Calculated properties

Formula  Space group  System  Functional  Remark  Emission width at 0 K (hole capture at charge -1) [eV]
diamond cubic Si  Fd-3m  gold–germanium defect pair (Au(Si)–Ge(Si)), net spin 3 μB at charge 0 and 2 μB at charge -1, in a metastable form at charge -1  r2SCAN  the spin is unsure; the pair isn't bound at some charges; such values missed their lab check  0.10